At the r²SCAN shifted to the HSE06 gap level, Sr2Ti6O11N2 [Cm] shows a refractive index at 589 nm (along a) of 2.25, a refractive index at 589 nm (along b) of 2.30 and a refractive index at 589 nm (perpendicular to the ab plane) of 2.46.

According to r²SCAN+U, CsScVF6 [Imma] has a site moments (V) of 2.25 μB.

At the DFT-r2SCAN level, Mo2PdPt3 [Pmm2] shows a field gradient Vzz (Pd) of -3.01 ×10²¹ V/m², a field gradient's asymmetry (Pd) of 0.49, a quadrupole coupling size (Pd) of 48.0 MHz and a highest NQR line (Pd) of 13.8 MHz.

According to r²SCAN+U, CsBe2PuF8 [C2] has a sizes of spin moments (with spin-orbit coupling, Pu) of 4.27 μB and a net spin moment (with spin-orbit coupling) of 4.86 μB per formula unit.